Calculated properties

Compound	Symmetry	System	Method	Remark	Result
CH3O adsorbed on Ru(0001) precovered with 0.6 cymene per nm²	-	1.59 nm² cell, cymene: p-cymene	RPBE//rev-vdW-DF2	the same calculation in rev-vdW-DF2 missed its lab check on clean surfaces	formation energy referenced to gas-phase CH4, H2O and H2 1.28 eV
zircon (ZrSiO4)	-	vacancy–nitrogen defect pair (Va_O–N_O), in the lowest form on its migration path	r²SCAN	a rival form or path lies close; not checked against measurements	P_min (q = -1, EF at VBM), lowest principal value of the elastic dipole tensor Pij (P > 0 for expansion) -3.1 eV; second-largest principal value of the elastic dipole tensor Pij at q = -1 with the Fermi level at the valence band edge (positive sign for expansion) 0.4 eV; maximum eigenvalue of the elastic dipole tensor Pij for q = -1 and EF = E_VBM (positive = expansive) 1.0 eV
3C-carborundum	-	aluminum–aluminum defect pair (Al_Si–Al_Si), 3C polytype, charge -1, spin 1/2, about C2v symmetry	r2SCAN on HSE06 geometries	-	spin population summed over all Al atoms 0.05 electrons; spin population summed over all C atoms 0.93 electrons; spin population summed over all Si atoms 0.02 electrons
cubic Y2O3	Ia-3	Ni on Y's site, on the Y site with 6 O neighbours at a mean 2.28 Å, net spin 2 μB at charge -1 and 1 μB at charge -2, in a metastable form at charge -1	HSE06 + one-dimensional multiphonon theory	one vibration describes it poorly; such values missed their lab check badly, and real capture can be far faster	electron capture cross section by direct multiphonon emission at 300 K for the defect in charge state -1 1.3e-17 cm²; electron capture cross section by direct multiphonon emission at 150 K for the defect in charge state -1 2.5e-18 cm²; electron capture cross section by direct multiphonon emission at 450 K for the defect in charge state -1 2.7e-17 cm²; electron trapping coefficient at 300 K via direct multiphonon emission, trap charge state -1 prior to capture 2.2e-10 cm³/s; activation energy of the electron capture cross-section near 300 K, charge state -1 0.05 eV
thermal ALD of Ni onto the Ni(111) surface, NiCp(NO) pulse, then HI pulse, then H2 pulse	-	doses: 10 Pa for 2 s then 100 Pa for 10 s then 100 Pa for 10 s, with 5 s purges	a mean-field microkinetic model on rev-vdW-DF2 (worse than guessing on published processes)	this model missed its lab check; may miss an oxide, with no Hubbard U; the model has no sink for the precursor's carbon, so any that stays limits growth; no sign that the precursor is stable; the precursor may go on decomposing, so the real window may end far lower; the film may be impure; by-products leave only because the model's crowding weakens their binding	maximum ALD window temperature in a 50–400 °C scan 400 °C
HfF4 surface with (-111) orientation	-	reaction Hf* + 4 F* + Zn(C2H5)2(g) → Hf vacancy + HfF3(C2H5)(g) + ZnF(C2H5)(g) at a top Hf atom (originally bonded to 6 F), 1.78 nm² cell	ωB97M-V//r2SCAN+rVV10	r2SCAN+rVV10 missed its lab check on which materials etch	overall reaction energy, normalized per atom removed 3.99 eV
zinc monosulfide	F-43m, cubic	in tension along [111], other stresses relaxed	r²SCAN	-	[1-10] lateral strain at a longitudinal tensile strain of 13.8% -2.0 %; [1-10] lateral strain at a longitudinal tensile strain of 15% -1.9 %; [1-10] lateral strain at a longitudinal tensile strain of 17.5% -1.5 %
Al	Fm-3m	adsorbed atomic O on the (111) surface, unreconstructed, with the B step (close-packed, with a triangular microfacet), on the vicinal (332) surface with terraces 13.1 Å wide, one O per 8.5 Å of step	r2SCAN+rVV10 on rescaled PBEsol geometries	this method missed its lab check	step binding energy (most stable step site vs. most stable terrace site, positive if the step is favored) -0.08 eV; change in step energy per unit length on moving O from the terrace to the step 9 meV/Å; log10 of the step-to-terrace site occupancy ratio (most stable site of each, dilute Boltzmann estimate at 25 °C) -1.3; log10 of the step-to-terrace site occupancy ratio (most stable site of each, dilute Boltzmann estimate at 200 °C) -0.8; log10 of the step-to-terrace site occupancy ratio (most stable site of each, dilute Boltzmann estimate at 400 °C) -0.6
a-In–Ga–Zn–O with cation ratio In:Ga:Zn = 5:1:6	-	Zn atom (bonded to 4 O; 3.32 Å from the defect) (the lower in coupling of 2 such) at an O vacancy holding one H (charge -1; as H on metal; the missing O was bonded to 2 In and 1 Ga; nearest metals Ga at 1.6 Å, In at 1.7 Å, In at 2.4 Å, Zn at 3.3 Å and Zn at 3.7 Å)	LAK on r2SCAN geometries	such values missed their lab check; a learned potential made the glass; it may ionize in a larger cell; metals trap two of the electrons, and in HSE06 such forms are almost never as stable as charge +1	⁶⁷Zn quadrupole coupling C_Q (eQV_zz/h) 23.6 MHz
H_i in a-Sn-Zn-O (Sn:Zn = 1:1)	-	mean over samples	HSE	a learned potential made the glass; the activation energy is too high, to judge by measurements on In-Ga-Zn oxides	long-range Em from the lowest-energy site in the +1 charge state 1.27 eV
AlN:In,Gd (16.7 and 16.7 cat%, respectively), layered hexagonal structure with the layers fixed flat	-	stress-free, one quasi-random Al32In8Gd8N48 cell	LDA	not checked against measurements	energy referenced to the wurtzite polymorph 247.4 meV per formula unit
Al1 Cu3	Pmmn, orthorhombic	substrate-free layer, 1.26 nm thick, parallel to the (100) plane, with the a axis shorter than b, 6 atomic layers	RPBE on rescaled r2SCAN geometries	not checked against measurements	energy per atom relative to the bulk crystal at 0 K 0.139 eV per atom; (E − E_bulk)/A at 0 K (A the nominal surface area) 1.11 J/m2
clean InP(110)	-	reaction Zn (adatom) + In (top layer) → Zn (top layer) + In (adatom) (incorporation of an adatom), 1.47 nm² cell	r2SCAN+rVV10	-	Bader charge of the Zn adatom 0.25 e; top-layer Zn Bader charge 0.63 e
H3PO4-promoted hydrolysis of the Si-O linkage of Si(OH)F2-OH in water	-	3 further explicit waters, etchant at 1 mol/L, associative path	r2SCAN-D4/SMD//B3LYP-D4	this method missed its lab check; a structure keeps a stray imaginary mode	ΔG(separated reactants → reactant complex) at 25 °C 1.9 kJ/mol; relative Gibbs energy of the adduct INT2 (25 °C, separated reactants as zero) 28.6 kJ/mol
(100) surface of β-ZrF4	-	ligand transfer F* + Al(CH3)3 → CH3* + AlF(CH3)2, which hands CH3 to a top Zr atom (originally bonded to 6 F; already with 1 CH3 in place of as many F), 1.54 nm² cell	r2SCAN+rVV10	not checked against measurements; the product has a lower form	ΔE (most strongly bound state found → separated products) 2.20 eV
lateral O diffusion within the coincidence-lattice interface of Ir(111) on Ti-terminated TiN(111)	-	matched at 16:13 surface cells, rotated by 13.9°, TiN strained by 0.8% and 0.8%	r²SCAN	this method missed its lab check; an idealized interface; metastable, as the host can rebuild around the defect	activation energy for diffusion along [-101] (including any defect formation energy) 1.67 eV; activation energy for diffusion along [1-21] (including any defect formation energy) 1.67 eV; activation energy in the easiest direction minus the bulk value -1.20 eV; minimum Qgb plus segregation energy, relative to lattice diffusion -4.40 eV